Calculated properties

[DFT-r2SCAN] CuCoOS in P2_1/m: electron occupation of the 3p subshell per sulfur atom = 4.9, occupied S 3p band centre relative to E_F = -3.83 eV
[DFT-r2SCAN] Li2CdSn in F-43m: electron occupation of the 4d subshell per cadmium atom = 10, occupied Cd 4d band centre relative to E_F = -10.10 eV, electron occupation of the 5s subshell per tin atom = 1.6, occupied Sn 5s band centre relative to E_F = -8.21 eV, electron occupation of the 5p subshell per tin atom = 4.2, occupied Sn 5p band centre relative to E_F = -3.09 eV
[DFT-r2SCAN] Hf2AgIn in P4/mmm: electron occupation of the 5p subshell per indium atom = 2.3, occupied In 5p band centre relative to E_F = -3.25 eV
[r2SCAN+rVV10] C26H20Eu2N4O18 in P-1: electron occupation of the 2p subshell per nitrogen atom = 2.6, nitrogen 2p band centre (filled states only, valence band top at zero) = -7.04 eV, electron occupation of the 1s subshell per hydrogen atom = 0.6, hydrogen 1s band centre (filled states only, valence band top at zero) = -6.10 eV, electron occupation of the 5d subshell per europium atom = 1.1, europium 5d band centre (filled states only, valence band top at zero) = -4.07 eV
[r2SCAN+rVV10] AgV4Te8 in F-43m: electron occupation of the 4d subshell per silver atom = 9.8, occupied Ag 4d band centre relative to E_F = -4.52 eV, electron occupation of the 3d subshell per vanadium atom = 3.8, occupied V 3d band centre relative to E_F = -1.65 eV, electron occupation of the 5s subshell per tellurium atom = 1.8, occupied Te 5s band centre relative to E_F = -11.15 eV
[DFT-r2SCAN] K3PaGe2O8 in P-3m1: electron occupation of the 4s subshell per germanium atom = 0.6, germanium 4s band centre (filled states only, valence band top at zero) = -7.49 eV, electron occupation of the 4p subshell per germanium atom = 1.0, germanium 4p band centre (filled states only, valence band top at zero) = -3.84 eV, electron occupation of the 2p subshell per oxygen atom = 4.9, oxygen 2p band centre (filled states only, valence band top at zero) = -2.43 eV
[DFT-r2SCAN] SrMnS2 in Cmcm: electron occupation of the 3d subshell per manganese atom = 5.4, manganese 3d band centre (filled states only, valence band top at zero) = -2.17 eV, electron occupation of the 3p subshell per sulfur atom = 5.3, sulfur 3p band centre (filled states only, valence band top at zero) = -2.37 eV
[r2SCAN+rVV10] CsCaVS4 in P2_1/m: electron occupation of the 5p subshell per cesium atom = 6.0, cesium 5p band centre (filled states only, valence band top at zero) = -7.37 eV, electron occupation of the 3d subshell per vanadium atom = 3.7, vanadium 3d band centre (filled states only, valence band top at zero) = -2.33 eV, electron occupation of the 3p subshell per sulfur atom = 4.8, sulfur 3p band centre (filled states only, valence band top at zero) = -1.80 eV